When Ge on Zr's site next to Si on Zr's site in monoclinic ZrO2 (P21/c) (charge 0) is calculated with r2SCAN, the Bader charge on a single O atom at 4.3 Å from the defect centre is -1.32 e and the Bader charge on a single O atom at 4.5 Å from the defect centre is -1.30 e.
We ran r2SCAN on an O vacancy near the interface of nitrided SiO2 on 4H-SiC(11-20) (2.0 Å from interface 1 in a-SiO2, coordinated by 2 Si) (remark: one site in one model; a metastable level in HSE06; the same calculation in HSE06 missed its lab check) and found that its +2/+1 trap level above the valence band edge of 4H-SiC is 0.07 eV.
When the Al/Ru-terminated (110) face of RuAl with one hydrogen atom substituted at a top-layer aluminum site (H displaced to one side of the vacant site, energy includes forming the vacancy) is calculated with rev-vdW-DF2 (remark: this method missed its lab check on pure metals), the ΔE_sub for H replacing Al, gas-phase ½ H2 and solid Al references is 2.56 eV and the E_segr from a like site at 4.2 Å depth to this site (negative if exothermic) is -1.36 eV.
We ran HSE06 on the Ga_Si-As_Si associate in α-quartz SiO2 (charge -1, spin 1/2, about C1 symmetry, nucleus: Si with 4 O at 1.60 to 1.63 Å, 2.96 Å from the atom with the most spin) (remark: this charge is never the stable one; the isotropic part lacks core polarization) and found that its ²⁹Si isotropic hf coupling (A_xx + A_yy + A_zz)/3 is 12.8 MHz and its ²⁹Si anisotropic hyperfine parameter b (with A∥ = a + 2b) is -0.56 MHz.
When C on Si's site at the C core of the Frank partial of vacancy type in SiC (P63mc) (4H polytype, Burgers vector 1/4[0001], line along ⟨11-20⟩, fault plane (0001), lowest core structure found, one defect per 12.3 Å of line) is calculated with HSE06 on r²SCAN geometries (remark: not checked against measurements), the most stable charge state at the dislocation core with the Fermi level at mid-gap is 0.00 e, the thermodynamically stable defect charge state in bulk, midgap Fermi level is 0.00 e, the (+2/+1) transition level above the bulk valence band maximum for the defect at the dislocation core is 1.14 eV and the (+1/0) transition level above the bulk valence band maximum for the defect at the dislocation core is 1.22 eV.
When Zn(C2H5)2 on Zn/Rh(111) at an Zn precoverage of 15.9 atoms/nm² (cell cross-section 1.01 nm^2) is calculated with r²SCAN+rVV10//rev-vdW-DF2 (remark: the same calculation in rev-vdW-DF2 missed its lab check on clean surfaces; the slab's lower magnetic state isn't used), the energy of adsorption (negative = exothermic) is -0.71 eV.
We ran rev-vdW-DF2 on the reaction Ru(cymene)(chd)* → Ru(chd)* + cymene* on Ru(0001) precovered with 5.0 O per nm² (1.59 nm² cell, chd: 1,3-cyclohexadiene, cymene: p-cymene) (remark: this method missed its lab check on clean surfaces' barriers; the clean surface's value is doubtful; DFT didn't follow the whole path) and found that its transition-state destabilisation relative to the clean surface, both energies referenced to the gas (positive = less stable) is 0.25 eV.
When a Zn atom (with a share of the trapped electrons; neighbours O at 1.91, 2.00 and 2.35 Å; nearest metal Zn at 2.31 Å; 2.58 Å from the defect) at interstitial H (charge -1; as a hydroxyl; nearest metals Ga at 2.5 Å, Zn at 2.5 Å, Zn at 2.5 Å, Zn at 2.6 Å and Ga at 2.7 Å) in amorphous gallium zinc oxide with an atomic Ga:Zn ratio of 2:1 is calculated with r2SCAN (remark: a learned potential made the glass; metals trap two of the electrons; includes a lasting rearrangement of the glass), the Δn_s in the atomic sphere relative to the same atom without the defect is 0.12.
We ran harmonic transition-state theory on RPBE//rev-vdW-DF2 on HI* dissociation into H* and I* on CO-covered Ir(111) (CO coverage 7.8 nm⁻²) (cell cross-section 1.03 nm^2) (remark: the layer rearranges into a higher form than its reference, and a lower one may exist; the saddle is mainly another motion than the bond's breaking) and found that its log10 of the reverse rate coefficient in s⁻¹ per surface site at 300 °C, for unit coverages of the reacting species is -0.4.
When one V atom on free-standing monolayer 1H-MoSe2 with a vacancy of one Mo and three of its Se neighbours (cut from the upper face) (at the transition state for passing through) is calculated with r²SCAN+rVV10, the height above the mid-plane of the sheet is -0.73 Å, the Bader charge on the V atom is 1.03 e, the Hirshfeld atomic spin moment, V is 0.08 μB, the total magnetization is 1 μB, the minimum V–Se distance is 2.39 Å and the minimum V–Mo distance is 2.47 Å.
When an O atom (bonded to 1 H at 0.96 Å, 1 Ga at 2.05 Å and 1 In at 2.07 Å; bonded to the added H; 0.9 Å into the amorphous InGaZnO4 from the interface) at interstitial H (charge +1; 0.6 Å into the amorphous InGaZnO4 from the interface) in a stack of amorphous InGaZnO4 with an amorphous SiO2 overlayer (model #2) is calculated with r²SCAN ΔSCF on HSE06 geometries (remark: atoms' shifts narrowly missed their lab check; one small model of the interface; atoms move off their sites), the O 1s CLS vs. mean BE inside defect-free a-InGaZnO4 is 1.75 eV.
When Cu(dmap)2 adsorbed on Al-terminated θ-CuAl2(001) precovered with 16.4 H per nm² (1.83 nm² cell, dmap: 1-dimethylamino-2-propoxide) is calculated with rev-vdW-DF2 (remark: the surface itself rearranges; a bond is so stretched that an adsorbate may be little more than its pieces; the layer rearranges into a higher form than its reference, and a lower one may exist; an adsorbed state may be short-lived; it may split as it lands; may include a further rebuilding of the surface), the change in work function due to adsorption is -2.02 eV and the upper end of the adsorbate's harmonic vibrational spectrum is 3080 cm-1.
We ran harmonic transition-state theory on RPBE//rev-vdW-DF2 on dissociation of adsorbed Al(C2H5)2Br into Al(C2H5)2* and Br* on Al-terminated ZrAl3(110) (D0₂₃ structure) (remark: a reactant or product has no intact minimum) and found that its log10 of the forward rate constant in s⁻¹ at 200 °C is 11.8, its log10 of the forward rate constant in s⁻¹ at 300 °C is 11.8, its log10 of the forward rate constant in s⁻¹ at 400 °C is 11.9 and its log10 of the probability of reaction per surface impingement from the gas at 300 °C is -1.7.
When Zn diffusion along the coincidence interface of Cu(111) with N-terminated TiN(111) (matched at 4:3 surface cells, rotated by 30°, TiN strained by -2.4% and -2.4%) is calculated with RPBE (remark: the same calculation in r2SCAN missed its lab check; an idealized interface), the E_a along [-101], with any defect formation energy included is 0.42 eV, the E_a along [1-21], with any defect formation energy included is 0.42 eV, the activation energy difference relative to bulk diffusion, along the easiest direction is -1.22 eV and the activation energy of the triple product sδD_gb minus that of bulk diffusion (easiest direction) is -1.24 eV.
When gaseous BMe2(NiPr2) (name: (diisopropylamino)dimethylborane) is calculated with ωB97M-V//ωB97X-D3(BJ), the N 2p AO contribution to the ionized MO (vertical ionization) is 63 %, the C 2p AO contribution to the ionized MO (vertical ionization) is 18 %, the B 2p AO contribution to the ionized MO (vertical ionization) is 11 %, the H 1s AO contribution to the ionized MO (vertical ionization) is 5 % and the RMS radius of the orbital vacated by vertical ionization is 1.7 Å.
We ran binary-encounter-Bethe (BEB) theory on G0W0 levels//ωB97X-D3(BJ) on gaseous CoH(CO)4 (name: tetracarbonylhydridocobalt) (remark: not checked against measurements) and found that its total electron-impact ionization cross section at 10 eV is 0.167 Å², its total electron-impact ionization cross section at 12 eV is 0.590 Å², its total electron-impact ionization cross section at 15 eV is 1.32 Å², its total electron-impact ionization cross section at 20 eV is 3.73 Å², its total electron-impact ionization cross section at 30 eV is 8.55 Å² and its total electron-impact ionization cross section at 50 eV is 13.3 Å².
When the band of the antisymmetric N-C stretch of CH3 bonded to N (3 modes per cell) at the reacting site after the step S-H* + Hf(NMe2)4 → S-Hf(NMe2)3* + HNMe2 on Ge(100)-(2×1):H,SH (one of each per dimer, SH at the same end of every dimer in a row) (supercell cross-section 1.3 nm²) is calculated with r²SCAN+rVV10 (remark: the product may have lower forms), the lowest harmonic frequency in the band is 1177 cm-1 and the harmonic vibrational frequency of the band's highest mode is 1182 cm-1.
We ran r²SCAN on HSE06 geometries on the Vac_N-Ca_Al associate in AlN (defect charge -1, electron spin 1/2, point symmetry ~C1) and found that its total aluminum spin population is 0.60 electrons, its total calcium spin population is 0.14 electrons and its total nitrogen spin population is 0.26 electrons.
We ran RPBE on r²SCAN geometries on Ti diffusing by the vacancy mechanism in OsAl (Pm-3m) (replacing aluminum, with an aluminum-site vacancy as its partner) (remark: not checked against measurements; activation energies built on it missed their lab check) and found that its barrier to long-range 3D migration is 4.08 eV and its E_saddle,max (solute hops) − E_min (solute–vacancy pair) is 4.08 eV.
We ran HSE06 on Rh_Mg in MgZnSe2 (P-4m2) (alloy with an ordered atomic arrangement) (remark: less sure for a partly filled d or f shell; the host's gap may be too narrow) and found that its (1+/0) thermodynamic transition level above the valence band edge is 0.58 eV, its (1+/0) thermodynamic transition level below the conduction band edge is 2.36 eV, its (0/1−) thermodynamic transition level above the valence band edge is 2.26 eV and its (0/1−) thermodynamic transition level below the conduction band edge is 0.68 eV.
When the band of the wag of SiH2 bonded to two O (mixed with the Si-O stretch of OH bonded to Si; one mode per cell) at the reacting site after the step O-SiH3* + H2O → O-SiH2(OH)* + H2 (earlier: SiH3(NiPr2) binds at O-H and loses NiPr2 as HNiPr2) on OH-terminated amorphous InGaZnO4 (6.9 OH nm⁻²) (supercell cross-section 1.2 nm²) is calculated with r²SCAN+rVV10 (remark: such values missed their lab check in r2SCAN+rVV10; one small patch, and a learned potential made the glass; the product may have lower forms), the harmonic vibrational frequency is 942 cm-1.
When a Hf atom (bonded to 5 O at 1.98 to 2.24 Å and 2 Pt at 3.03 to 3.06 Å; 3.6 Å from the defect's centre; 3.0 Å into the monoclinic HfO2(010) from the electrode's outer plane) at C on O's site (1.3 Å outside the electrode's outer plane) in a stack of m-HfO2(010) between Pt(111) electrodes is calculated with PBEsol ΔSCF on r²SCAN geometries (remark: atoms' shifts narrowly missed their lab check; one small model of the interface; atoms move off their sites; the shift's zero is unsure by a few tenths of an eV; the frozen core made Hf's shifts 21% too large in test molecules), the BE(Hf 4f) − mean BE(Hf 4f in defect-free monoclinic HfO2(010), 3–5.5 Å from the metal) is -0.10 eV, the initial-state part of the Hf 4f XPS chemical shift, measured from the mean line position 3–5.5 Å away from the metal in (010)-oriented monoclinic HfO2 with the defect absent is 0.36 eV and the final-state contribution to the Hf 4f core-level shift relative to the average line 3 to 5.5 Å from the metal in defect-free monoclinic HfO2(010) is -0.46 eV.
We ran HSE06-D3//r²SCAN+rVV10 on SiMe3F adsorbed on bare monoclinic HfO2(-111) (coverage 0.76 per nm², reacted: split into SiC3H9 (on O) and F (on Hf), 1 Si-F bond opened) (remark: not checked against measurements; other products may be lower) and found that its reactive chemisorption energy, gas-phase reference (negative = exothermic) is -2.24 eV.
We ran r2SCAN on an O atom (bonded to 4 Zn; 3.91 Å from the defect) at interstitial H (charge -1; as H on metal; nearest metals Zn at 1.7 Å, Ga at 1.7 Å, Zn at 2.5 Å, Zn at 2.9 Å and Zn at 3.1 Å) in amorphous In-Ga-Zn oxide (In:Ga:Zn = 1:3:6) (remark: such values missed their lab check; a learned potential made the glass; usually not the lowest form at this charge) and found that its ¹⁷O quadrupole coupling constant (C_Q) is 2.40 MHz and its quadrupolar asymmetry parameter η_Q is 0.65.